α-Si₃N₄ (P31c), +1.6% uniaxial strain along [0001] | PET-OMAD-S+D3(BJ) (machine-learned potential) | energy relative to the unstrained cell: 2.985 meV/atom | uniaxial stress, positive in tension: 5.796 GPa